| Crystal | Case | Theory | Remark | Charge state of lowest formation energy over the whole Si band gap [e] |
|---|---|---|---|---|
| H-decorated B_Si near the interface of SiO₂ on Si(001), interface model 2 | in the silicon, 8.0 Å away from interface 1 | HISS | one site in one model; shallow levels aren't counted | 0.00 |
| a Si vacancy with added 2 H near the interface of HfSiO4 on Si(001) | 3.1 Å into the Si from interface 1, the upper (001) face of Si against HfSiO4 | HISS | one site in one model; shallow levels aren't counted; includes a wider rearrangement of the stack | 0.00 |
| missing oxygen atom with 2 added fluorine atoms near the Si(001)/Al₂O₃ interface | 0.2 Å into the amorphous Al₂O₃ from interface 1, the upper (001) face of silicon against Al₂O₃ | r2SCAN | one site in one model; shallow levels aren't counted | 0.00 |